We ran r2SCAN+rVV10 on the reaction MoF6 → MoF5* + F* at a full inhibitor layer of butylphosphonic acid (bound by BuPO3H2 + OH* → PC4H10O3* + H2O; 3.4 per nm²) on amorphous SiO2 with 4.1 OH/nm² (1.45 nm² cell) (remark: an unconfirmed saddle; one patch of a glass that a learned potential made; the slab has a lower form) and found that its Bader net atomic charge of the reacting Si at the saddle point is 3.35 e, its Bader net atomic charge of the reacting O at the saddle point is -1.54 e, its Bader net atomic charge of the reacting Mo at the saddle point is 3.16 e and its Bader net atomic charge of the reacting F at the saddle point is -0.71 e. When an isolated pair of neutral As atoms (lowest electronic state found, head-on collision, by centre-of-mass energy) is calculated with scalar-relativistic LDA (remark: not checked against measurements), the apsis of the collision at 1000 eV is 0.594 Å and the apsis of the collision at 3000 eV is 0.4138 Å. When an unsupported (0001) film with a thickness of 0.72 nm, made of TaN (space group P-6m2, hexagonal) (5 atomic layers, both faces Ta-terminated, with 6.7 O atoms/nm² adsorbed in an ordered layer on the top face, 300 K, current along [11-20]) is calculated with RPBE on rescaled r2SCAN geometries (remark: not checked against measurements; a slightly lower magnetic state may exist), the ballistic conductance per unit width is 7.63 G₀/nm, the ballistic conductance per unit cross-sectional area is 0.812 ×10¹⁵ S/m², the ballistic conductance per unit area normalised by its bulk value is 19.6 and the conductivity ratio σ/σ_bulk assuming equal, constant relaxation times is 17.9. When the gas-phase ion-pair formation e⁻ + MoO2EtCl → MoO2Cl⁻ + C2H5⁺ + e⁻ is calculated with CCSD(T)//ωB97X-D3(BJ) (remark: not checked against measurements; some of this molecule's thresholds have a large triples correction; a ground state's spin is unsure), the thermodynamic energy threshold E_thr at 0 K is 8.57 eV. When gaseous Zr(OMe)2 (name: dimethoxozirconium) is calculated with ωB97M-V//ωB97X-D3(BJ) (remark: not checked against measurements; a ground state's spin is unsure; spin-contaminated), the IE_v is 5.98 eV, the AIE is 5.78 eV, the VEA is 0.31 eV and the adiabatic electron affinity (EA_a) is 0.63 eV. We ran PBEsol ΔSCF on HSE06 geometries on a Si atom (bonded to 4 O at 1.59 to 1.64 Å; 3.5 Å from the defect's centre; 0.6 Å into the amorphous SiO2 from the interface) at interstitial H (charge +1; 0.4 Å into the orthorhombic Hf0.5Zr0.5O2 from the interface) in a stack of orthorhombic Hf0.5Zr0.5O2(100)/amorphous SiO2 stack (remark: atoms' shifts narrowly missed their lab check; one small model of the interface; the alloy is an ordered stand-in; the frozen core made Si's shifts 12% too large in test molecules) and found that its Si 2p chemical shift relative to the same atom in the absence of the defect is 0.19 eV, its initial-state term of ΔE_B(Si 2p) relative to the same atom in the defect-free model is 0.21 eV and its Si 2p ΔBE, final-state part (with defect minus without, same atom) is -0.02 eV. When the symmetric Σ17 (334) [1-10] tilt boundary in body-centered cubic tantalum is calculated with r2SCAN meta-GGA (remark: a lower structure may exist; may depend on the cell's size), the largest interstitial site radius, taken to the nearest atomic centre rather than the atom's surface is 2.11 Å. We ran r2SCAN+rVV10//rev-vdW-DF2 on dissociation of adsorbed SiH2N(CH3)2 into adsorbed SiHN(CH3)2 and an adsorbed H atom on Si-terminated IrSi(011) (axes b < a < c) (remark: not checked against measurements) and found that its ΔE_rxn (species adsorbed separately) is -0.28 eV.